Formula; Space group; Case; Method; Remark; Volume [Å³/atom]
MgCdO2; R3m; at 2 GPa; LDA; -; 13.2
Ti4Co2AlGa5; I4mm; -; PBEsol; -; 13.9
ordered In0.5Ga0.5S; P2_1/m; -; WC; -; 26.8
ordered SnSe0.5S0.5; Pmc2_1; -; LDA; -; 24.0
Ag4Sn; C2/m; -; PET-MAD-S 1.6 (machine-learned potential); doubtful; 18.7
GaAlBP3; P3m1; at 4 GPa; rSCAN; -; 17.0
Cs2N3I; P4/mbm; -; r2SCAN+D3(BJ); -; 29.8
LiAgPb2I6; R3; -; PBEsol; -; 36.1
TaV2SiC4; P3m1; under biaxial strain of -2% in the (10-10) plane; r2SCAN; -; 11.5
GaBAs2; R3m; -; mBEEF; -; 18.0
Ca2La4Pb2ON; I4/mmm; -; PET-OMat-S (machine-learned potential); -; 25.8
AgTaCu2; P-6m2; -; EAM (force field); -; 14.9